Compound & Space group & Method & Remark & Maximum local moment m_max [μ_B] & Spontaneous magnetization [T] & Energy of the lowest non-ferromagnetic order relative to the ferromagnetic state [meV per magnetic atom] \\
\hline
Sn7VO16 & Immm, #71 & r2SCANh & the magnetic order is undecided & 0.84 & 0.04 & 0.0 \\